Compound  Space group  Case  Theory  Remark  Result
β-trisilicon tetranitride  -  H in an interstitial position (H<sub>i</sub>), M<sub>tot</sub> = 1 μ_B at q = 0, M<sub>tot</sub> = 0 μ_B at q = -1, metastable state at q = 0  DD-r²SCAN  one charge is never the lowest (negative U); such values missed their lab check  E(q = 0, R<sub>eq</sub> of q = -1) − E(q = 0, R<sub>eq</sub> of q = 0) 1.56 eV; Huang–Rhys factor S for relaxation in charge state 0 from the geometry of charge state -1 23; accepting-mode phonon energy ħΩ for charge state 0, along the 0/-1 configuration coordinate 64 meV; E(q = -1, R<sub>eq</sub> of q = 0) − E(q = -1, R<sub>eq</sub> of q = -1) 1.95 eV; Huang–Rhys factor S for relaxation in charge state -1 from the geometry of charge state 0 23; accepting-mode phonon energy ħΩ for charge state -1, along the 0/-1 configuration coordinate 83 meV
quartz (silicon(IV) oxide)  P3<sub>2</sub>21  Li in an interstitial position (Li<sub>i</sub>), total spin moment of 1 μB in the 0 charge state and 0 μB in the -1 charge state  DFT (r2SCAN)  one charge is never the lowest (negative U); from an extrapolated curve; such values missed their lab check  E(q = -1, R<sub>eq</sub> of q = 0) − E(q = -1, R<sub>eq</sub> of q = -1) 3.43 eV
baddeleyite-type hafnium(IV) oxide  -  substitutional Ni on the Hf site (NiHf), total spin moment of 2 μB in the 0 charge state and 1 μB in the -1 charge state  DD-r²SCAN  the spin is unsure; a lower electronic state was found; such values missed their lab check  E(q = 0, R<sub>eq</sub> of q = -1) − E(q = 0, R<sub>eq</sub> of q = 0) 1.31 eV; Huang–Rhys factor S for relaxation in charge state 0 from the geometry of charge state -1 42; accepting-mode phonon energy ħΩ for charge state 0, along the 0/-1 configuration coordinate 27 meV; E(q = -1, R<sub>eq</sub> of q = 0) − E(q = -1, R<sub>eq</sub> of q = -1) 1.39 eV; Huang–Rhys factor S for relaxation in charge state -1 from the geometry of charge state 0 41; accepting-mode phonon energy ħΩ for charge state -1, along the 0/-1 configuration coordinate 29 meV
β-carborundum  -  Si vacancy (VSi), total spin moment of 1 μB in the +1 charge state and 0 μB in the 0 charge state  HISS  the same atoms are lower as another defect; may be a broken-symmetry spin state; the spin is unsure; from an extrapolated curve; such values missed their lab check  E(q = +1, R<sub>eq</sub> of q = 0) − E(q = +1, R<sub>eq</sub> of q = +1) 0.32 eV; Huang–Rhys factor S for relaxation in charge state +1 from the geometry of charge state 0 4.7